{"formula": "4H-silicon carbide", "sg": "P6_3mc, hexagonal", "case": "complex of aluminum incorporated on the silicon sublattice and vanadium incorporated on the silicon sublattice, 4H polytype, charge -1, spin 1/2, on the hexagonal site of Si and the quasi-cubic site of Si, about Cs symmetry, nucleus: Si with 4 C at 1.85 to 1.90 Å, 3.11 Å from the atom with the most spin, mean of 2 alike", "xc": "DD-PBE0 on HSE06 geometries", "remark": "the isotropic part lacks core polarization", "isotropic ²⁹Si hyperfine coupling a [MHz]": -24.8, "axial ²⁹Si hyperfine coupling b (A∥ = a + 2b) [MHz]": -1.73}